Computed values

Crystal, Symmetry, Theory, Bulk modulus [GPa]
FePdCu2, "P4mm, no. 99", PET-OMat-S (machine-learned potential), 144
RbAcS2, "P63/mmc, no. 194", SevenNet-0 (machine-learned potential), 25
TiPt3S8, "P-3m1, no. 164", rVV10, 49
Sn2Si3Ge3, "Pm, no. 6", DFT (LDA), 70
Ti3Ta2NbMn3Ru3, "Cmm2, no. 35", PET-OMat-S (machine-learned potential), 209
Cd8SeTe7, P-4m2, DFT (PBEsol), 42
Rb2NaAuO, P4/mmm, SOGGA11, 9
HgMg2S2Se, R3m, PET-OMAD-S (machine-learned potential), 53
MgAg2Zn3, "P6/mmm, no. 191", PET-OMAD-S (machine-learned potential), 85
ZrCuGa2, "P4/nmm, no. 129", hybrid DFT (HSE06), 107
AcBr2I, "Cmcm, no. 63", DFT (r2SCAN), 28
TaNbNi, "Fmmm, no. 69", DFT (PBEsol), 221
Li2ZnI4, Cmmm, PET-OMAD-S+D3(BJ) (machine-learned potential), 25
SiCN2, Pmn21, DFT (PBEsol), 203
Pb5CdSe3Te3, P3m1, GFN1-xTB (tight binding), 74
CdHgSeTe, "Pm, no. 6", DFT (PBEsol), 46
Sr2CaSnTe2Se2, "P2/m, no. 10", DFT (PBEsol), 43
MgGdPtGe2, "I-4m2, no. 119", PET-OMat-S (machine-learned potential), 90
Y2Tl2TeS3, "Cm, no. 8", DFT (PBEsol), 44
Ca2Mn4PbGe3, "Amm2, no. 38", PET-OMat-S (machine-learned potential), 49
YLuSi2O7, C2, DFT (PBEsol), 148
CaMgZn2Bi2N6, P1, DFT (PBEsol), 111
Mg2SiGeBi4, "I-4, no. 82", DFT (PBEsol), 37
LaAg5, F-43m, DFT (PBEsol), 96
LiLa2TaS4O2, "P1, no. 1", DFT (PBEsol), 65
CaScZn4, Pmmm, hybrid DFT (HSE06), 57
Zr2PdAl3, "R-3m, no. 166", PET-OMat-S (machine-learned potential), 120
Ta2Pb, "I4/mmm, no. 139", DFT (PBEsol), 159
Ca2Zn3, "P-3m1, no. 164", DFT (PBEsol), 32
In2B2P3Sb, "R3m, no. 160", PET-MAD-S 1.6 (machine-learned potential), 82
AlIn3O4, "Amm2, no. 38", SevenNet-l3i5 (machine-learned potential), 69
Cu6InSn, "Fm-3m, no. 225", PET-OMat-S (machine-learned potential), 105